At the r²SCAN level, AlTa₂C MAX phase (-3% biaxial strain in the (11-20) plane, other dimensions held) (remark: without LO-TO splitting) shows a top optical phonon of 724 cm⁻¹. At the r²SCAN level, Z-phase CrTaN (-1.5% biaxial strain in the (001) plane) (remark: without LO-TO splitting) shows a top optical phonon of 634 cm⁻¹.